Simulation summary

Task: estimate the GGA-PBE result for AgCoCu (P2$_{1}$/m, no. 11).
Answer: E$_{f}$ 0.27 eV per atom